Calculated properties

Calculations on trigonal Ge1 Li1 Sb1 Se3 (space group P3m1, #156) (gap: HSE06, wavelength: 1550, thickness: 500) with r²SCAN+rVV10 with independent particles and HSE06's gap, at 1550 nm yield a refractive index at 1550 nm, if that lies below the direct gap of 4.40 and a birefringence at 1550 nm, if that lies below the direct gap of 0.288.
Calculations on orthorhombic palladium phosphide sulfide (PdPS) (space group Pbcn, #60) (gap: HSE06, wavelength: 1550, thickness: 500) with r²SCAN with independent particles and HSE06's gap, at 1550 nm yield a refractive index at 1550 nm, if that lies below the direct gap of 3.356 and a birefringence at 1550 nm, if that lies below the direct gap of 0.673.